Simulation summary

| Formula | Space group | Method | Remark | Result |
|---|---|---|---|---|
| Cs2Li2OIBr | I4mm, #107 | r2SCAN | without LO-TO splitting | highest zone-center phonon frequency 400 cm⁻¹ |
| HfFe5 | F-43m, #216 | r2SCAN | - | lowest optical phonon at the zone centre (negative if imaginary) 163.0 cm⁻¹ |